First-principles data

[harmonic transition-state theory on optB88-vdW//rev-vdW-DF2] reaction Rh(MeCp)(chd)* → Rh(cyclo[C(CH2)CHCHCHCH])(chd)* + H* on Rh(111) precovered with 5.7 NH per nm², 1.57 nm² cell, chd: 1,3-cyclohexadiene (remark: the same calculation in rev-vdW-DF2 missed its lab check on clean surfaces' barriers; the barrier may be far too high, as the path may not begin at the reactant's lowest pose; any barrier to entering the layer is left out; may be too fast, as any rise to the separated fragments isn't counted): log10(reaction probability per collision from the gas) at 300 °C, site blocking by the layer ignored = -6.0
[harmonic transition-state theory on rev-vdW-DF2] reaction Pt(CH3)2(CO)2* → Pt(CH3)(CO)2* + CH3* on Si-terminated PtSi(011) (axes b < a < c) precovered with 5.7 Cl per nm², 1.58 nm² cell (remark: this method missed its lab check on clean surfaces' barriers; may be too fast, as any rise to the separated fragments isn't counted): log10(reaction probability per collision from the gas) at 300 °C, site blocking by the layer ignored = -18.5
[harmonic transition-state theory on optB88-vdW//rev-vdW-DF2] HCOOH* → COOH* + H* on Ru(0001) with 3.1 nm⁻² of preadsorbed N,N'-dimethylacetamidinate, 1.59 nm² cell, Me-amd: N,N'-dimethylacetamidinate (remark: the same calculation in rev-vdW-DF2 missed its lab check on clean surfaces' barriers; any barrier to entering the layer is left out): log10(reaction probability per collision from the gas) at 300 °C, site blocking by the layer ignored = -3.3
[harmonic transition-state theory on rev-vdW-DF2] reaction AlH3(N(CH3)3)* → AlH3* + N(CH3)3* on Mo(110) precovered with 2.3 (Cp) per nm², 1.75 nm² cell (remark: this method missed its lab check on clean surfaces' barriers; may be too fast, as any rise to the separated fragments isn't counted): log10(reaction probability per collision from the gas) at 300 °C, site blocking by the layer ignored = 0.0
[harmonic transition-state theory on rev-vdW-DF2] the reaction SiH4* → SiH3* + H* on Ir(111) precovered with 1.9 acac per nm², 1.61 nm² cell, acac: acetylacetonate (remark: this method missed its lab check on clean surfaces' barriers; the path may rise further; any barrier to entering the layer is left out; only an estimate, as no saddle converged): log10(reaction probability per collision from the gas) at 300 °C, site blocking by the layer ignored = -2.7
[harmonic transition-state theory on RPBE//rev-vdW-DF2] surface step SiCl₃N(C(CH₃)(NCH(CH₃)₂))(CH(CH₃)₂)* → SiCl₃* + iPr-amd* on Ni/Si-terminated NiSi (010) (cell setting b < a < c), iPr-amd: N,N'-diisopropylacetamidinate (remark: the path may rise further; may include a sideways shift of the top layer, which this method favours; only an estimate, as no saddle converged): log10 of the reactive sticking coefficient at 300 °C = -27.3
[harmonic transition-state theory on rev-vdW-DF2] reaction Co(iPr-amd)2* → Co(CH3CH(CH2)NC(CH3)NCH(CH3)CH3)(iPr-amd)* + H* on Co/Si-terminated CoSi(100) precovered with 3.8 I per nm², 1.56 nm² cell, iPr-amd: N,N'-diisopropylacetamidinate (remark: this method missed its lab check on clean surfaces' barriers; the barrier may be too high, as the path starts above the reactants' lowest state; the search may have missed a lower arrangement of the layer; any barrier to entering the layer is left out; may be too fast, as any rise to the separated fragments isn't counted): log10(reaction probability per collision from the gas) at 300 °C, site blocking by the layer ignored = 0.0
[harmonic transition-state theory on rev-vdW-DF2] decomposition of SiH₄* to SiH₃* + H* over silicon-terminated CoSi₂(111) with preadsorbed chlorine (9.9 atoms/nm²), 1.12 nm² cell (remark: this method missed its lab check on clean surfaces' barriers; the layer has a lower arrangement that the search missed; the surface itself rearranges; the layer rearranges into a higher form than its reference, and a lower one may exist; may include a further rebuilding of the surface): log10(reaction probability per collision from the gas) at 300 °C, site blocking by the layer ignored = -13.5
[harmonic transition-state theory on r2SCAN+rVV10//rev-vdW-DF2] reaction Ni(iPr-amd)2* → Ni(iPr-amd)* + iPr-amd* on Al/Ni-terminated NiAl(110) precovered with 8.5 H per nm², 1.64 nm² cell, iPr-amd: N,N'-diisopropylacetamidinate (remark: the same calculation in rev-vdW-DF2 missed its lab check on clean surfaces' barriers; the barrier may be far too high, as the path may not begin at the reactant's lowest pose; the surface itself rearranges; any barrier to entering the layer is left out; DFT didn't follow the whole path; may be too fast, as any rise to the separated fragments isn't counted): log10(reaction probability per collision from the gas) at 300 °C, site blocking by the layer ignored = -0.3